At the DFT-r2SCAN level, BaMnOsO6 in P312 (remark: doubtful) shows a volume of 14 Å^3/atom.